KF·2H2O (Pmc21): theory against experiment

Density
- calculated, GGA-PBE: 1.61 g/cm³
- calculated, r2SCAN+rVV10: 1.75 g/cm³
- measured: 1.671 g/cm³ (orthorhombic)

Formation energy
- calculated, r2SCAN+rVV10: -1.552 eV/atom
- calculated, GGA-PBE: -1.463 eV/atom
- measured: -1159 kJ/mol for KF(H2O)2, or -1.502 eV/atom (formation enthalpy, orthorhombic, 298 K)
- measured: -1163 kJ/mol for KF(H2O)2, or -1.507 eV/atom (formation enthalpy)
- measured: -278.11 kcal/mol for KF(H2O)2, or -1.5075 eV/atom (formation enthalpy, 298 K)
- measured: -277 kcal/mol for KF(H2O)2, or -1.501 eV/atom (formation enthalpy, 298 K)